First-principles data

Ca2Pd2Zn (Immm), (112) surface plane by r²SCAN → surface energy 0.89 J/m2